formula, symmetry, system, method, remark, result
YScTa2O8, No. 5, -, MACE-MPA-0 (machine-learned potential), -, B_0 156 GPa
AlGa3B4N4Sb4, No. 187, -, PBE+D3(BJ), -, average volume per atom 17 Å3/atom
Ba2ZrTiO6, P4/mmm, +2% uniaxial strain along [110], MACE-MPA-0 (machine-learned potential), -, E_strain 4.017 meV/atom; σ_uniaxial (tensile > 0) 4.499 GPa
SnGe4STe4, No. 160, +0.5% uniaxial strain parallel to [11-20], rev-vdW-DF2, doubtful, harmonic average of the effective mass of holes over crystal directions 0.190 m_e
purple plague (AuAl2), No. 225, using the AuGa2 cell parameters, CHGNet 0.3.0 (machine-learned potential), -, Hill shear modulus 4.98 GPa; modulus of elasticity (Hill average) 14.60 GPa; elastic modulus C11 75.95 GPa; elastic modulus C12 66.45 GPa; elastic modulus C44 5.15 GPa; VRH Poisson's ratio 0.465
ordered Zr0.4Ti0.6N, No. 139, under biaxial strain of -0.75% in the (001) plane, RPBE, -, average volume per atom 11 Å3/atom
Mn2GeMoO7, No. 8, "-3% biaxial strain in (001), no Poisson relaxation", DFT-PBEsol, -, magnetic moment per atom 0.9 μB per atom
In4P2AsSb, No. 38, -, PET-OMat-S (machine-learned potential), -, average volume per atom 30 Å3/atom